compound	symmetry	case	method	remark	result
reaction Al(CH3CH(CH2)CH3)2(iPr-amd)* → Al(CH3CH(CH2)CH3)(iPr-amd)* + CH3CH(CH2)CH3* on Al/Cu-terminated θ-CuAl2(101)	-	iPr-amd: N,N'-diisopropylacetamidinate	harmonic transition-state theory on RPBE//rev-vdW-DF2	-	log10 of the backward rate constant in site⁻¹ s⁻¹ at 300 °C and unit coverages -2.0; log10 of the probability of reaction per surface impingement from the gas at 300 °C -24.0
rutile TiO2	-	Ru(Ti), charge 0, spin 1, about D2h symmetry, nucleus: O with 3 Ti at 1.91 to 1.99 Å, 5.39 Å from the atom with the most spin, mean of 4 alike	DD-PBE0 on HSE06 geometries	-	a_iso(¹⁷O) -0.22 MHz; uniaxial hyperfine constant b of the oxygen-17 nucleus (A∥ = a + 2b) -0.27 MHz; site spin magnetisation (Voronoi-cell integration) 0.003 electrons
h-BN	-	Al(B), total magnetization (μB): 0 for q = 0, 1 for q = -1	DD-r2SCAN	one charge is never the lowest (negative U); such values missed their lab check	reorganization energy in charge state 0, from the optimized geometry of charge state -1 2.06 eV
HCl(ad) → Cl(ad) + H(ad) on the Si-terminated Mo3Si(110) slab pre-dosed with 11.8 O per nm²	-	surface cell area 1.35 nm²	rev-vdW-DF2	the layer has a lower arrangement that the search missed; the surface itself rearranges	Cl–H distance in the transition state, breaking bond 1.56 Å; magnitude of the imaginary frequency at the transition state in the rigid-slab approximation 950 cm-1; transition-state net Bader charge of the adsorbate -0.29 e; E_ZPE(TS) − E_ZPE(IS) -0.10 eV
the gas-phase oxidative addition Ir(Me-amd)(CO)2 + H2O → IrH(Me-amd)(OH)(CO)2	-	Me-amd: N,N'-dimethylacetamidinate	PBE0-D3(BJ)//ωB97X-D3(BJ)	the same calculation in ωB97M-V missed its lab check on transition metals' reaction enthalpies	enthalpy of reaction at 298 K 27.1 kJ/mol
adsorbed Mn monomer on compressively strained Cu(110) (1.5%, biaxial)	-	-	transition-state theory on r2SCAN+rVV10	not checked against measurements	hopping rate per path in the second easiest direction at 25 °C 1.5e-05 s⁻¹; hopping rate per path in the second easiest direction at 100 °C 0.048 s⁻¹; hopping rate per path in the second easiest direction at 250 °C 460 s⁻¹; hopping rate per path in the second easiest direction at 400 °C 75000 s⁻¹
second transition state in the aqueous cleavage of the Zn-O bond of Zn(OH)(H2O)2-OGa(OH)2(H2O) (a cluster model of an oxide of In, Ga, Zn or Sn, such as IGZO or ITO) by HF	-	3 further explicit waters, etchant at 1 mol/L, a path on which the metal first binds the new group; at this point: Zn-O breaks	B3LYP-D4/C-PCM	-	abs(ν_imag) 82 cm-1
ligand substitution [Ru(H2PO4)2(H2O)4]⁺ + H2PO4⁻ → [Ru(H2PO4)3(H2O)3] + H2O in aqueous solution	-	ligand, in any protonation state: phosphate	r2SCAN-D4/SMD//B3LYP-D4 with no outer waters	the same calculation in ωB97M-V/SMD missed its lab check; the method's mean absolute error on like measurements is 10.1 log units	binding constant expressed as log10 K at 25 °C 8.3
ZrSi2	Cmcm	vacancy-assisted osmium migration, Zr-site substitution with a V_Zr partner, c < a < b setting	PBEsol on r2SCAN geometries	not checked against measurements	binding energy of the solute–vacancy pair (positive values mean binding) -0.02 eV
wurtzite GaN	-	Ca(Ga)-As(N) pair, in the q = +3 charge state	DFT (r2SCAN)	-	net Bader charge of one nitrogen atom located 1.6 Å from the centre of the defect -1.49 e; net Bader charge of one nitrogen atom located 1.8 Å from the centre of the defect -1.46 e; net Bader charge of one nitrogen atom located 2.3 Å from the centre of the defect -1.62 e; net Bader charge of one gallium atom located 3.0 Å from the centre of the defect 1.58 e; net Bader charge of one gallium atom located 3.1 Å from the centre of the defect 1.56 e; net Bader charge of one gallium atom located 3.3 Å from the centre of the defect 1.63 e
bond-breaking step CH3CH2I* → C2H5* + I* on oxygen-precovered ruthenium (0001), 9.8 O nm⁻²	-	surface cell area 1.02 nm²	optB88-vdW//rev-vdW-DF2	the same calculation in rev-vdW-DF2 missed its lab check on clean surfaces' barriers; a structure isn't fully relaxed; any barrier to entering the layer is left out	E_a,app (from the gas-phase reactant) -0.58 eV
amorphous In-Ga mixed oxide with a molar In-to-Ga ratio of 1:5	-	Ga atom (bonded to 5 O at 1.88 to 2.06 Å), quenched structure 4, no defects	LAK on r2SCAN geometries	such values missed their lab check; a learned potential made the glass; the sign means little, as η is near 1	⁷¹Ga QCC (C_Q) -9.0 MHz
B2H6 adsorbed on low-cristobalite SiO2(101) with a surface F density of 4.9 nm⁻²	-	coverage 0.61 × 10¹⁴ cm⁻², molecular state	RPBE-D3//r2SCAN+rVV10	not checked against measurements	E_ads (negative for stable adsorption) -0.23 eV
reaction AlCl* → Al* + Cl* on Al/Rh-terminated RhAl(110) precovered with 4.9 AlCl per nm²	-	surface cell area 1.01 nm²	RPBE//rev-vdW-DF2	an adsorbed state may be short-lived; the barrier may be too high, as the path starts above the reactants' lowest state	reverse E_a relative to isolated adsorbed products 0.34 eV
InGaZnO4	P2/m	Vac(O)-Vac(O) pair, Ga and Zn ordered in rows, charge +1, spin 1/2, on the O site with 3 In and 1 Zn at a mean 2.12 Å and the O site with 3 In and 1 Zn at a mean 2.12 Å, about C2h symmetry, nucleus: In with 5 O at 2.12 to 2.20 Å, with the most spin, mean of 2 alike	hybrid DFT (HSE06)	this charge is never the stable one; the isotropic part lacks core polarization	smallest-magnitude principal value of the ¹¹⁵In hyperfine tensor 1112 MHz; intermediate-magnitude principal value of the ¹¹⁵In hyperfine tensor 1113 MHz; A(¹¹⁵In) principal value (largest in magnitude) 1209 MHz
m-ZrO2	-	Ga(Zr)-Cl(O) pair, charge -2, on the O site with 3 Zr at 2.05 to 2.16 Å, atom: Cl with 1 Ga at 2.54 Å, 4 Zr at 2.56 to 3.11 Å and 9 O at 2.75 to 3.10 Å, part of the defect	DFT (r2SCAN)	-	ground-state partial charge on chlorine from Bader analysis -0.73 e
amorphous Ga-Zn mixed oxide with a molar Ga-to-Zn ratio of 2:1	-	Ga atom (neighbours O at 1.90, 1.95, 1.95 and 2.01 Å; H at 1.59 Å; nearest metal Ga at 2.92 Å; 1.59 Å from the defect) at interstitial H (charge -1; as H on metal; nearest metals Ga at 1.6 Å, Zn at 2.5 Å, Zn at 3.0 Å, Zn at 3.1 Å and Zn at 3.2 Å)	r2SCAN ΔSCF	not checked against measurements; a learned potential made the glass; usually not the lowest form at this charge; without the cell's charged background, about 0.2 eV higher per unit of positive charge	ΔBE(Ga 2p) relative to the Ga mean in the defect-free film -0.79 eV
monoclinic HfO2	-	Si(Hf)-Nb(Hf) pair, minimum-energy configuration at every charge state	DD-r2SCAN	the supercell may bias an open shell's anisotropy; not checked against measurements	slope of the defect formation energy versus biaxial strain in the (001) plane (tensile positive) for charge state 0 122 meV/%; slope of defect formation energy vs. axial tensile strain, uniaxial stress in the [100] direction, q = 0 -47 meV/%
SiC	F-43m	interstitial N at the C core of the Lomer edge dislocation, Burgers vector 1/2⟨110⟩, line along ⟨110⟩, glide plane (001), core structure: 5/7 ring, one defect per 12.3 Å of line	DFT (r2SCAN)	not checked against measurements; the crystal between the cell's cores is strongly sheared	+1/0 charge-state transition energy at the dislocation core, referenced to the bulk valence band edge 1.08 eV; 0/-1 charge-state transition energy at the dislocation core, referenced to the bulk valence band edge 1.58 eV; bulk defect level (+3/+1) above E_v 0.54 eV; bulk defect level (+1/0) above E_v 0.74 eV
the transition state in the aqueous oxidation of the Ge-Ge bond of GeH(GeH3)2-GeH3 (a cluster model of germanium) by H2O2 with NH3	-	3 further explicit waters, etchant at 1 mol/L, its parts already together, one-step oxidation; at this point: 2 Ge-O bonds form, Ge-Ge breaks and O-O breaks	B3LYP-D4/C-PCM	-	d(Ge–Ge) for the bond to the leaving group 2.574 Å; abs(ν_imag) 497 cm-1; germanium–oxygen separation along the forming bond 2.332 Å; angle between the forming bond and the leaving-group bond 53 degrees
B4 ZnO	-	N(O)-Cu(Zn) pair, charge +3, spin 1/2, about Cs symmetry, nucleus: N with 1 O at 1.25 Å and 1 Cu at 1.88 Å, part of the defect and with the most spin	hybrid DFT (HSE06)	may be spin-contaminated	N_p↑ − N_p↓ in the atom's PAW sphere 0.743 electrons
amorphous In-Zn oxide (In:Zn = 2:1)	-	In atom (bonded to 6 O; 3.89 Å from the defect) at an O vacancy holding one H (charge -1; as H on metal; the missing O was bonded to 2 In and 2 Zn; nearest metals Zn at 1.8 Å, In at 1.8 Å, Zn at 2.3 Å, In at 2.3 Å and Zn at 3.3 Å)	DFT (r2SCAN)	such values missed their lab check, which had only other elements; a learned potential made the glass; the structure isn't a minimum in HSE06; it may ionize in a larger cell; metals trap two of the electrons, and in HSE06 such forms are almost never as stable as charge +1	nuclear quadrupole interaction constant C_Q(¹¹⁵In) -157 MHz; asymmetry parameter of the nuclear quadrupole interaction 0.73
amorphous oxide with a metal composition of In:Ga:Zn = 3:2:1	-	O atom (bonded to 2 In, 1 Ga and 1 Zn; 3.28 Å from the defect) at an O vacancy holding one H (charge +1; as H on metal; the missing O was bonded to 2 In and 2 Ga; nearest metals Ga at 1.8 Å, Ga at 2.1 Å, In at 2.5 Å, In at 2.6 Å and In at 3.6 Å)	DFT (r2SCAN)	not checked against measurements; a learned potential made the glass; without the cell's charged background, about 0.2 eV higher per unit of positive charge; with the core hole its sign may differ	initial-state O 1s core-level binding energy shift relative to the O average in the defect-free film 0.57 eV; O 1s binding energy shift without final-state effects, relative to the same atom in the absence of the defect 0.10 eV
the aqueous cleavage of the Si-N bond of Si(OH)3-NH2 (a cluster model of silicon nitride) by HF2⁻	-	1 further explicit water, etchant at 1 mol/L, associative path	ωB97M-V/SMD//B3LYP-D4	this method missed its lab check; with so few waters the separated reactants lie too high, so the etchant seems too reactive	Gibbs free energy change from the separated reactants to the product complex at 25 °C -42.3 kJ/mol